First-principles data

crystal	space group	case	method	remark	result	experiment
CoCu<sub>3</sub>	#65	+3% uniaxial strain along [100]	MEAM (force field)	-	average volume per atom 11.9 A^3/atom	-
Mo<sub>3</sub>Nb<sub>3</sub>CN<sub>5</sub>	#99	-	DFT-PBEsol	-	calculated bandgap energy 0.00 eV	-
CuZnO<sub>2</sub>	#156	-	DFT-PBE	-	crystal density 5.521 g/cm^3; average nearest-neighbor distance ⟨d<sub>NN</sub>⟩ 1.970 Å; cell parameter a 3.237 Å; cell length c 5.335 Å; avg. NN distance at the Cu site (4 neighbors) 1.987 Å	-
LiH	Fm-3m	-3% biaxial strain in the (111) plane	GW (G0W0@PBE)	-	calculated minimum vertical band gap 4.774 eV	-
TlGaSeTe	#69	-	DFT-PBEsol	-	cell parameter a 6.605 Å; lattice constant b 11.40 Å; cell length c 11.73 Å; crystal density 7.224 g/cm^3; average nearest-neighbor distance ⟨d<sub>NN</sub>⟩ 2.711 Å	-
LuNbO<sub>4</sub>	#65	at 1.5 GPa	DFT-PBEsol	-	conduction-band effective mass 0.85 m0	-
Mo<sub>2</sub>SbS<sub>2</sub>	#11	-	DFT-PBE	-	DOS within ~0.2 eV of E<sub>F</sub> 0.344 states/eV per atom	-
ordered InGa<sub>0.5</sub>Al<sub>0.5</sub>O<sub>3</sub>	#146	+1.2% biaxial strain in the (0001) plane	DFT-PBEsol	-	conduction-band effective mass 0.21 m0	-
Al4PSbAs2	I-4	-	DFT-PBE	-	calculated bandgap energy 1.08 eV	-
10H-ZnS	-	-1% uniaxial strain along [11-20]	DFT-r2SCAN	-	cell parameter a 3.810 Å; cell length c 31.16 Å; crystal density 4.157 g/cm^3; average nearest-neighbor distance ⟨d<sub>NN</sub>⟩ 2.327 Å; smallest first-neighbour distance of sulfur 2.326 Å; d<sub>max</sub> from S to its first coordination shell 2.337 Å	unstrained ZnS (hexagonal, P63mc): density = 4.09 g/cm³; unstrained ZnS (wurtzite 10H, P63mc): a = 3.824, c = 31.2 Å
SrAl<sub>2</sub>ZrO<sub>6</sub>	#121	-	DFT-PBEsol	-	heat of formation -3.10 eV atom⁻¹	-
ordered GeS<sub>0.5</sub>Te<sub>0.5</sub>	#6	+0.8% biaxial strain in the (100) plane	DFT-PBE	doubtful	strain energy 0.445 meV per atom	-